ordered In0.125Al0.875As0.875P0.125 (space group Cm, No. 8) (+1.5% biaxial strain in the (100) plane) was studied in hybrid DFT (HSE06), where its computed direct band gap equals 2.221 eV. ordered Mo0.75W0.25O3 (space group Cm, No. 8) was studied in r2SCAN+rVV10, where its computed direct band gap equals 2.025 eV. Within DFT (PBEsol), TiSr2Ba2GeS8 (space group Pm, No. 6) (on the lattice of Ba2Sr2PbGeS8) is found to have a computed direct band gap of 2.095 eV. Within HSE06+D3, TiW2S5Te (space group Cm, No. 8) is found to have a computed direct band gap of 0.853 eV. VCsF6 (space group F-43m, No. 216) was studied in TPSS, where its computed direct band gap equals 3.506 eV. C12H10Cl2HgN2O4 (space group P-1, No. 2) (at 0.5 GPa) was studied in DFT-LDA, where its computed direct band gap equals 1.852 eV. CO2 (space group Pnma, No. 62) was studied in DD-RSH-CAM, where its computed direct band gap equals 12.55 eV. Within vdW-DF-C09, ordered Sn2Ge2H3Cl5 (space group P-1, No. 2) is found to have a computed direct band gap of 2.714 eV. Within HSE06@PBE, SiC (space group R-3m, No. 166) is found to have a computed direct band gap of 2.680 eV. Experimentally, SiC (3C, F-43m) has a smallest direct gap of 6.0 eV (298 K). In2Sr2Se5 (space group Ima2, No. 46) was studied in r2SCANh, where its computed direct band gap equals 0.972 eV. Within vdW-DF-C09, ordered Mg0.25Hg0.75S (space group C2/m, No. 12) (on the lattice of MgHg3Se4) is found to have a computed direct band gap of 1.124 eV. KCs2HS2O8 (space group C2/m, No. 12) (on the lattice of Cs2KHSe2O8) was studied in GW (G0W0@HSE06), where its computed direct band gap equals 8.473 eV.